NaLu2HF6 (C2/m) by DFT-HSE06 → calculated direct band gap 6.63 eV, crystal density 6.33 g/cm3, formation energy with respect to competing phases 35 meV atom⁻¹